{"formula": "RbCo3O6", "sg": "C2/m", "case": "share: 10", "xc": "HSE06 with 10% exact exchange", "HSE06 band gap with 10% exact exchange [eV]": 0.88}
{"formula": "Cu2HgSiS4", "sg": "Pmn2_1", "case": "Ni substitutional on Cu (Ni(Cu))", "xc": "r²SCAN, against HSE06's band edges", "position of the defect's donor level below E_CBM [eV]": 0.82, "trap depth of the deepest defect level, relative to the nearest band edge [eV]": 0.82, "acceptor level above the VBM [eV]": 1.62, "classical capture barrier [eV]": 1.00, "acceptor PL peak energy [eV]": 0.70}
{"formula": "(11-20)-oriented Ba5V5O14 surface", "sg": "P-3m1", "xc": "r²SCAN", "*H2O adsorption energy ΔE from r2SCAN [eV]": -1.08}
{"formula": "ZrGe2O6", "sg": "P-31m", "xc": "r²SCAN", "ρ [g/cc]": 5.85, "ΔE vs. competing phases [meV per atom]": 32, "cohesive energy [eV atom⁻¹]": 5.80}
{"formula": "Bi10Te3", "sg": "R-3m", "xc": "r²SCAN+D4", "B0 [GPa]": 31}
{"formula": "(130)-oriented Hf4BN2 surface", "sg": "Cmcm", "xc": "the study of adsorption in HSE06+D4 (starting from r²SCAN's structures)", "ΔE_ads of H (HSE06-D4) [eV]": -1.63}
{"formula": "double perovskite Sr2AlSbO6", "xc": "r²SCAN", "B0 [GPa]": 177}
{"formula": "MoSi2O6", "sg": "C2/c", "xc": "r²SCAN+U", "ρ [g/cc]": 3.73, "ΔE vs. competing phases [meV per atom]": 85}
{"formula": "SnSi23", "sg": "Pm-3n", "xc": "r²SCAN", "mean atomic volume [Å³ per atom]": 22}
{"formula": "LiCu2F5", "sg": "C2/c", "xc": "r²SCAN", "magnetization M [μB/atom]": 0.0}
{"formula": "Ba2Ga6O11", "sg": "Pnnm", "xc": "r²SCAN", "heat of formation [eV atom⁻¹]": -2.4}
{"formula": "KCdCl3", "sg": "Pnma", "case": "(102) surface", "xc": "r²SCAN+rVV10", "γ_surf [J/m2]": 0.3}
{"formula": "SrNiHf7O16", "sg": "P1", "xc": "r²SCAN", "heat of formation [eV atom⁻¹]": -3.5}
{"formula": "(10-10)-oriented Ca2Ni12As7 surface", "sg": "P-6", "xc": "RPBE", "remark": "on the NiAs side of (10−10), next to Ca and Ni", "RPBE energy of H2 fragments coadsorbed on neighboring sites [eV]": -0.05}
{"formula": "Ca16Sn15SiO48", "sg": "P-1", "xc": "GGA-PBEsol", "ρ [g/cc]": 5.49, "ΔE vs. competing phases [meV per atom]": 21}
{"formula": "Sr2CeTaO6", "sg": "C2/m", "xc": "r²SCAN+rVV10", "remark": "the magnetic order is undecided", "magnetization M [μB/atom]": 0.1}
{"formula": "FeN", "sg": "F-43m", "xc": "r²SCAN", "calculated VBM–CBM gap [eV]": 0.1}
{"formula": "BeCdGe2As4", "sg": "I-4", "xc": "r²SCAN", "shear modulus G [GPa]": 42, "elastic modulus [GPa]": 104}
{"formula": "SrPtIn2", "sg": "Cmcm", "case": "neutral In vacancy (V(In))", "xc": "r²SCAN", "total magnetic moment change ΔM upon vacancy formation [μ_B]": 0.00}
{"formula": "Zr6N5", "sg": "C2/m", "xc": "r²SCAN", "surface energy of the most stable facet and termination in the N-rich limit [J/m2]": 1.56}
{"formula": "Ag2HgGeTe2S2", "sg": "C2", "case": "Bi substitutional on Ge (Bi(Ge))", "xc": "the study of a defect (r²SCAN+rVV10, against HSE06's band edges)", "defect formation energy at mid-gap under the most favorable growth conditions [eV]": 1.10}
{"formula": "Zr6PtPb2", "sg": "P-62m", "xc": "r²SCAN", "surface energy for the energetically favored orientation and termination [J/m2]": 1.32, "work function ϕ of the energetically favoured termination of the easiest-to-form crystal face [eV]": 4.16}
{"formula": "antiperovskite Mg3SbN", "xc": "HSE06 with spin-orbit coupling where it matters, averaged at 300 K, over all directions", "⟨mh*⟩ (HSE06) [m_e]": 0.34}
{"formula": "Ge2N3H", "sg": "Cmc2_1", "xc": "HSE", "heat of formation [eV atom⁻¹]": -0.2}